First-principles data

When AgAlSeSO₈ [No. 8] is calculated with DFT (r2SCAN), the energy of formation is -1.47 eV/atom.